Computed values

We ran ωB97X-D3(BJ) on the gas-phase reaction Ti(N(CH3)2)4 + Si(NH2)4 → Ti(N(CH3)2)3(NH2) + Si(NH2)3(N(CH3)2) (second reactant: a molecular model of an amino group; surface modeled: silicon nitride) and found that its internuclear separation of the reacting Ti–N bond in the first reactant is 1.90 angstrom, its Mayer bond index for the Ti-N bond that reacts in the first reactant is 0.96, its Hirshfeld charge of Ti in the first reactant is 0.51 e, its Si–N bond length (reacting bond, second reactant) is 1.72 angstrom, its Mayer bond order of the second reactant's reacting silicon–nitrogen bond is 1.18 and its Hirshfeld atomic charge q(Si) in the second reactant is 0.46 e.
When the second intermediate in the aqueous cleavage of the Ti-N bond of TiF3-NHTi(OH)3 (a cluster model of the oxidised surface of a nitride of Ti) by HF with H3O⁺ (3 further explicit waters, etchant at 1 mol/L, its parts already together, a path on which the metal first binds the new group; at this point: with the bond whole and a new group other than water on the metal) is calculated with B3LYP-D4/C-PCM, the Ti–N(leaving group) distance is 2.054 angstrom, the Ti–O distance to the incoming group is 2.186 angstrom and the ∠(new ligand–central atom–leaving group) is 176 deg.
We ran B3LYP-D4/C-PCM on the third transition state in the aqueous cleavage of the Ti-N bond of TiF3-NHTi(OH)3 (a cluster model of the oxidised surface of a nitride of Ti) by H2O2 (keeping its O-O bond) (3 further explicit waters, etchant at 1 mol/L, a path on which the metal first binds the new group; at this point: H transfer) and found that its Ti–N(leaving group) distance is 2.164 angstrom and its magnitude of the imaginary wavenumber is 607 cm-1.
When the reactant complex of the gas-phase ligand exchange Cu(iPr-amd) + TiCl4 → CuCl + Ti(iPr-amd)Cl3 (singlet; iPr-amd: N,N'-diisopropylacetamidinate) is calculated with ωB97X-D3(BJ), the Ti-N internuclear distance for the bond formed in going from reactants to products is 3.86 angstrom and the Ti-N MBO (bond formed on reaction) is 0.08.